DFT results

am-InGaZnO4, O atom (bonded to 1 In and 3 Zn; 2.74 Å from the defect) at interstitial H (charge -1; as H on metal; nearest metals In at 1.9 Å, In at 2.0 Å, Zn at 3.3 Å, Zn at 3.3 Å and Ga at 3.3 Å) by LAK on r²SCAN geometries (remark: such values missed their lab check; a learned potential made the glass; usually not the lowest form at this charge) -> ¹⁷O quadrupolar coupling constant C_Q 1.63 MHz